DFT results

| Compound | Space group | Theory | ΔE_mix vs. R3c BiAlO3 and R3c BiLaO3 [meV/atom] |
|---|---|---|---|
| Bi2LaAlO6 | R3 | HSE06 | 122.8 |